Calculated properties

crystal; system; theory; result
protonolysis intermediate (Pt(CH₂CHCH₂)₂ + HI → Pt(CH₂CHCH₂)I + CH₃CHCH₂, gas phase); singlet, whose only reacting bonds are the old Pt-C and the new Pt-I; ωB97X-D3(BJ); "distance between the Pt and C atoms whose bond is broken in the reaction 2.16 angstrom; bond order (Mayer) of the Pt–C bond broken on going from reactants to products 1.60; distance between the H and I atoms whose bond is broken in the reaction 2.92 angstrom; bond order (Mayer) of the H–I bond broken on going from reactants to products 0.04; r_Pt–I (bond formed during the reaction) 2.63 angstrom; Pt-I Mayer bond order (bond formed by the reaction) 0.74"
transition state of the gas-phase protolysis Pt(CH3O)(MeCp)(CH3)2 + CH3OH → Pt(CH3O)2(MeCp)(CH3) + CH4; singlet path; ωB97X-D3(BJ); "Pt-C distance (breaking bond) 2.28 angstrom; Pt-C Mayer bond order (breaking bond) 0.53; H-O distance (breaking bond) 1.40 angstrom; H-O Mayer bond order (breaking bond) 0.29; forming Pt–O bond length 2.13 angstrom; Pt–O Mayer bond order (forming bond) 0.41"